DFT results

compound & theory & remark & result \\
\hline
Fm-3m KF(100) on P-43m Cu3NbS4(100) & r2SCAN+rVV10 with HSE06 band edges & - & hole barrier from KF into Cu₃NbS₄ -3.01 eV; electron barrier from Cu₃NbS₄ into KF 2.81 eV \\
film of L12 NbRh₃(100) on cubic calcium sulfide (100) & r2SCAN+rVV10 & this method failed a lab check: work of separation & work per unit area to separate the interface into two free surfaces 1.78 J/m^2 \\
4H silicon carbide (0001)A/trigonal hafnium disulfide (0001) interface & r2SCAN+rVV10 with HSE06 band edges & - & hole barrier from SiC into HfS₂ -1.29 eV; electron barrier from HfS₂ into SiC 0.00347 eV \\
rock-salt lithium fluoride (100)/tetragonal strontium molybdate (001) interface & r2SCAN+rVV10 with HSE06 band edges & - & hole barrier from LiF into SrMoO₄ -1.28 eV; electron barrier from SrMoO₄ into LiF 5.39 eV \\